{"compound": "tetragonal SnPt₃La₂Si₄", "space_group": "P4̄m2", "method": "r²SCAN", "E_form [eV per atom]": -0.99}
{"compound": "M′-TaNdO₄", "method": "HSE", "remark": "4f levels left out", "computed E_g [eV]": 5.59}
{"compound": "triclinic AgCa₂F₆", "space_group": "P1̄", "method": "r²SCAN", "single-crystal elastic constant C45 [GPa]": 5.4, "single-crystal elastic constant C46 [GPa]": -1.6, "single-crystal elastic constant C56 [GPa]": 0.4}
{"compound": "Ta3NbIn2C2", "space_group": "P3m1", "method": "r²SCAN", "average Bader volume of Ta [Å³]": 14.5, "average Bader volume of Nb [Å³]": 14.3, "average Bader volume of In [Å³]": 22.1, "average Bader volume of C [Å³]": 11.2}
{"compound": "monoclinic UK₂I₂Cl₄", "space_group": "C2/m", "method": "r2SCAN+U", "m(U) [Bohr magnetons]": 1.87}
{"compound": "Tl3La2CeS6", "space_group": "C2/m", "method": "r2SCAN+rVV10", "electron density-of-states effective mass [m₀]": 8.0, "effective conduction band density of states (300 K) [cm⁻³]": 5.7e+20, "ΔE to next CB (same spin) [eV]": 0.00, "energy distance to the bottom of the conduction band of opposite spin [eV]": 0.26, "hole DOS effective mass [m₀]": 20, "300 K effective density of valence-band states N_V [cm⁻³]": 2.2e+21}
{"compound": "orthorhombic Am₃UO₇", "space_group": "Cmcm", "method": "r2SCAN+U", "atomic volume [Å³/atom]": 15.1}
{"compound": "triclinic C₁₈H₁₆N₂", "space_group": "P1̄", "method": "r2SCAN+rVV10", "single-crystal elastic constant C11 [GPa]": 23.7, "single-crystal elastic constant C12 [GPa]": 4.6, "single-crystal elastic constant C13 [GPa]": 14.5, "single-crystal elastic constant C22 [GPa]": 25.9, "single-crystal elastic constant C23 [GPa]": 9.7, "single-crystal elastic constant C33 [GPa]": 24.3}
{"compound": "monoclinic C₁₈H₂₀N₂", "space_group": "P2₁/c", "method": "r2SCAN+rVV10", "electron effective mass [m₀]": 3.30}
{"compound": "hexagonal Co₂SbTe₂", "space_group": "P6₃/mmc", "system": "121Sb Mössbauer resonance", "method": "r2SCAN+rVV10", "Sb isomer shift relative to InSb [mm/s]": 0.80, "e²qQ for Sb [mm/s]": -7.15, "EFG V_zz (Sb) [×10²¹ V/m²]": 16.3, "EFG asymmetry parameter η at the Sb site": 0.00}
{"compound": "KMnSnI5", "space_group": "C2/c", "method": "r2SCAN+U+rVV10", "total magnetic moment per atom [μ_B/atom]": 0.00}
{"compound": "monoclinic CaZrP₂O₈", "space_group": "C2/m", "method": "r²SCAN", "nearest-neighbour P–O distance [Å]": 1.50, "nearest-neighbour Zr–O distance [Å]": 2.03, "nearest-neighbour Ca–O distance [Å]": 2.33}
{"compound": "monoclinic VFeSe₄", "space_group": "Cm", "method": "r2SCAN+rVV10", "average net Bader charge per Fe atom [e]": 0.71, "average net Bader charge per V atom [e]": 1.38, "average net Bader charge per Se atom [e]": -0.52}
{"compound": "orthorhombic SnNb₆Sb", "space_group": "Amm2", "method": "r²SCAN", "remark": "metallic, and in good metals electrons carry most of the heat", "bulk modulus divided by modulus of rigidity": 3.44, "speed of longitudinal sound waves [km/s]": 5.06, "transverse wave speed c_T [km/s]": 2.32, "Debye velocity [km/s]": 2.61, "Debye temperature θ_D [K]": 293, "κ_L,min [W m⁻¹ K⁻¹]": 0.76}
{"compound": "orthorhombic MgSrBaSe₃", "space_group": "Pnma", "method": "r2SCAN+rVV10", "electron density-of-states effective mass [m₀]": 0.51, "effective conduction band density of states (300 K) [cm⁻³]": 9.1e+18, "splitting between the lowest and second-lowest conduction bands [eV]": 0.14, "m_h* [m₀]": 1.3, "hole DOS effective mass [m₀]": 2.1, "300 K effective density of valence-band states N_V [cm⁻³]": 7.7e+19}
{"compound": "tetragonal RuNb₂Hf₂", "space_group": "I4/mmm", "method": "r²SCAN", "average Bader volume of Hf [Å³]": 15.1, "average Bader volume of Nb [Å³]": 19.2, "average Bader volume of Ru [Å³]": 22.5}
{"compound": "monoclinic Ru₃Sr₂O₈", "space_group": "C2/m", "method": "r²SCAN", "bulk modulus divided by modulus of rigidity": 4.17, "speed of longitudinal sound waves [km/s]": 5.47, "transverse wave speed c_T [km/s]": 2.33, "Debye velocity [km/s]": 2.64, "Debye temperature θ_D [K]": 327, "κ_L,min [W m⁻¹ K⁻¹]": 0.98}
{"compound": "monoclinic Ru₂HgRbO₈", "space_group": "C2/m", "method": "r²SCAN", "m_e*[010] [m₀]": 2.2, "m_e* at 12° from c [m₀]": 20, "m_e* at 12° from the (100) plane normal [m₀]": 40}
{"compound": "rhombohedral NpY₃Rb₃O₈", "space_group": "R3̄m", "method": "r²SCAN", "m(Np) [Bohr magnetons]": 2.59}
{"compound": "Sr2CaMgSe4", "space_group": "P2/m", "method": "HSE", "computed E_g [eV]": 3.04}
{"compound": "monoclinic CoNi₂S₆", "space_group": "C2/m", "method": "r2SCAN+rVV10", "EFG V_zz (Ni) [×10²¹ V/m²]": 1.09, "EFG asymmetry parameter η at the Ni site": 0.07, "abs(C_Q) for Ni [MHz]": 4.26, "highest Ni NQR frequency [MHz]": 2.13, "EFG V_zz (Co) [×10²¹ V/m²]": 3.22, "EFG asymmetry parameter η at the Co site": 0.23}
{"compound": "monoclinic Mn₂Hf₃Si₄", "space_group": "C2/m", "method": "r²SCAN", "total magnetic moment per atom [μ_B/atom]": 0.00}
{"compound": "tetragonal Sn₃ZnPd₄La₂", "space_group": "P4̄m2", "method": "r²SCAN", "computed E_g [eV]": 0.00}
{"compound": "triclinic Ni₂MgO₄", "space_group": "P1̄", "method": "HSE", "computed E_g [eV]": 2.03}
{"compound": "trigonal MnCd₂Br₆", "space_group": "P3̄1m", "method": "r2SCAN+U+rVV10 shifted to the HSE06 gap", "ordinary-ray index of refraction at a wavelength of 589 nm": 2.05, "refractive index at 589 nm for light polarized along c": 2.01}
{"compound": "triclinic K₃Os(SO₂)(CN)₄·H₂O", "space_group": "P1̄", "method": "r2SCAN+rVV10", "m_h* (⊥ ac plane) [m₀]": 39}
{"compound": "trigonal SbTeBr", "space_group": "P3m1", "method": "HSE", "computed minimum vertical gap between the valence and conduction bands [eV]": 1.26, "computed electronic band gap E_g with SOC included [eV]": 0.96, "computed minimum direct band gap with spin-orbit coupling [eV]": 1.00}
{"compound": "monoclinic PaBrCl₃", "space_group": "C2/m", "method": "r2SCAN+rVV10 shifted to the HSE06 gap", "n(589 nm) for E ⊥ bc": 1.93, "refractive index along the b axis at 589 nm": 1.96, "refractive index at 589 nm for light polarized along c": 2.01}
{"compound": "monoclinic C₈H₈K₂O₈Zn", "space_group": "C2/c", "method": "r2SCAN+rVV10", "average Bader volume of K [Å³]": 20.3, "average Bader volume of Zn [Å³]": 10.4, "average Bader volume of H [Å³]": 6.5, "average Bader volume of C [Å³]": 6.7, "average Bader volume of O [Å³]": 17.2}
{"compound": "monoclinic Ga₂Pt₄Ca₃", "space_group": "C2/m", "method": "r²SCAN", "nearest-neighbour Pt–Ga distance [Å]": 2.50, "nearest-neighbour Ca–Pt distance [Å]": 2.96}
{"compound": "orthorhombic MnTaSi", "space_group": "Pnma", "method": "r²SCAN", "average Bader volume of Ta [Å³]": 14.4, "average Bader volume of Mn [Å³]": 11.7, "average Bader volume of Si [Å³]": 15.6}
{"compound": "monoclinic Y₆SiTe₅", "space_group": "C2/m", "method": "r2SCAN+rVV10", "unscreened plasma frequency [eV]": 3.28, "Fermi velocity v_F (rms) [×10⁵ m/s]": 4.95, "ρλ [×10⁻¹⁶ Ω m²]": 23.6, "lowest Drude plasma frequency [eV]": 3.10, "maximum plasma frequency [eV]": 3.44, "ρλ along the most favorable axis [×10⁻¹⁶ Ω m²]": 21.9}